First-principles data

## HfIn₂ (Pnma)
r2SCAN results
plasma frequency: 4.19 eV
vF,rms: 6.80 ×10⁵ m/s
figure of merit ρ0λ: 20.7 ×10⁻¹⁶ Ω m²
ħω_p,min: 3.83 eV
maximum plasma frequency: 4.63 eV
ρλ product along the best axis: 14.7 ×10⁻¹⁶ Ω m²

## Cu₉Au₂Ge (P4/mmm)
r2SCAN results
plasma frequency: 7.52 eV
vF,rms: 9.53 ×10⁵ m/s
figure of merit ρ0λ: 8.62 ×10⁻¹⁶ Ω m²
ħω_p,min: 7.42 eV
maximum plasma frequency: 7.57 eV
ρλ product along the best axis: 8.33 ×10⁻¹⁶ Ω m²

## V₆Ga₂P (P6̄2m)
r2SCAN results
plasma frequency: 1.86 eV
vF,rms: 1.78 ×10⁵ m/s
figure of merit ρ0λ: 27.8 ×10⁻¹⁶ Ω m²
ħω_p,min: 1.80 eV
maximum plasma frequency: 1.89 eV
ρλ product along the best axis: 27.0 ×10⁻¹⁶ Ω m²

## SrRuIrP₂ (I4̄m2)
r2SCAN results
plasma frequency: 3.57 eV
vF,rms: 5.55 ×10⁵ m/s
figure of merit ρ0λ: 23.0 ×10⁻¹⁶ Ω m²
ħω_p,min: 2.12 eV
maximum plasma frequency: 4.11 eV
ρλ product along the best axis: 17.9 ×10⁻¹⁶ Ω m²